Computed values

[r2SCAN+rVV10] Ga3Mo4Se11 (P321): density = 5.97 g/cc, formation energy with respect to competing phases = 9 meV atom⁻¹, cohesive energy = 4.21 eV/atom
[DFT (r2SCAN)] LiCaCuSiS4 (01-11) (P31): E_surf = 0.46 J/m2
[r2SCAN, with independent particles] LaIrSi3 (I4mm): film extinction coefficient at 193 nm = 2.22, real part of the film's complex refractive index at 193 nm = 1.76, thickness giving an optical density (OD) of 3 at a wavelength of 193 nm = 48 nm
[r2SCAN, from the optical spectrum] FeCo5Ga4 (P4/mmm): plasma frequency of the conduction electrons = 4.28 eV
[DFT (r2SCAN)] SrLaAlTiO6 (F-43m), (211) surface: E_surf = 1.52 J/m2
[DFT (r2SCAN)] RbSnF3 (1 1 2) (Pnma): E_surf = 0.22 J/m2
[hybrid DFT (HSE06)] BeP2 (beryllium diphosphide) (Pna21): computed direct band gap = 2.54 eV, density = 2.41 g/cc, formation energy with respect to competing phases = 19 meV atom⁻¹; vs measured: BeP2 (phase not stated): density = 2.49 g/cm³
[DFT (LDA)] Sc8Co7Rh (Pm-3m): incompressibility = 148 GPa
[DFT (r2SCAN)] Mg5ZnSn6Sb12 (1 0 5) (I-4) (remark: may be polar): E_surf = 0.54 J/m2
[r2SCAN+rVV10] Cd2Al2Te5 (C2), (10-1) surface: E_surf = 0.40 J/m2
[hybrid DFT (HSE06)] K4(O2)Br2 (I4/mmm): computed bandgap energy = 2.99 eV
[DFT (r2SCAN)] Ti6Os5Zn (P4/mmm): electrical resistivity of a square nanowire 8 nm wide at 300 K (r2SCAN) = 45.0 μΩ·cm